Calculated properties

formula; symmetry; case; theory; remark; result
InGaZnO4 (amorphous, quench rate = 270 K/ps); -; O atom (neighbours Ga at 1.90 Å (which has 5 O), Zn at 1.98 Å (4 O), Zn at 2.05 Å (4 O), In at 2.19 Å (5 O)), pristine structure from quench run 1, 1 eV line broadening, absolute energy scale set by the measured peak of ZnO; LAK with a full core hole on r2SCAN geometries; "not checked against measurements; a learned potential made the glass"; "O K-edge XANES peak height (absolute cross section, peak 1 of 3) 1.14 Mb; X-ray absorption cross-section σ at the 2nd of 3 O K-edge peaks 0.94 Mb; σ_abs at the 3rd of 3 O K-edge peaks 0.75 Mb"
polar o-phase (Pca21) HfO2 (011) film with 8 layers of metal ions and vacuum on both sides; -; c as the polar axis, 1 O removed from each side per 37 Å² cell, 2 Cl added for every O removed; r2SCAN+rVV10; "not checked against measurements; it may have no barrier to the lower form; only metastable"; "polar displacement at the film center normalized to the bulk value (along the bulk polar direction) 46 %; modulus of the in-plane polar displacement uIP (cations relative to anions, slab centre) 0.130 Å; relative cation–anion displacement at the centre of the film (positive for cations shifted towards the positive surface) 0.057 Å"
α-quartz SiO2; P3221; Zr on Si's site; DD-RSH-CAM; -; "nearest-neighbour Zr–O distance, charge state +2 1.85 Å; displacement of Zr from the lattice site in charge state +2 1.64 Å; nearest-neighbour Zr–O distance, charge state +1 1.87 Å; displacement of Zr from the lattice site in charge state +1 1.30 Å; nearest-neighbour Zr–O distance, charge state 0 1.91 Å; displacement of Zr from the lattice site in charge state 0 0.20 Å"
marcasite-type CoSb2; -; r2SCAN cell and atomic positions, with b > a > c; r2SCAN + Boltzmann transport with a constant relaxation time; "this method missed its lab check on Hall coefficients for a constant mean free path; a component's sign depends on the scattering that is assumed; so anisotropic that a polycrystal's value can lie far from the mean"; "ordinary Hall coefficient R0 at 295 K in a weak field parallel to a (negative for electron-like carriers) -1.51 ×10⁻¹⁰ m³/C; weak-field ordinary Hall coefficient at 295 K with the magnetic field along the b axis -1.51 ×10⁻¹⁰ m³/C; low-field ordinary RH (295 K, H ∥ c) 10.1 ×10⁻¹⁰ m³/C; orientation-averaged normal Hall coefficient at 295 K (low field, negative for n-type conduction) 2.37 ×10⁻¹⁰ m³/C"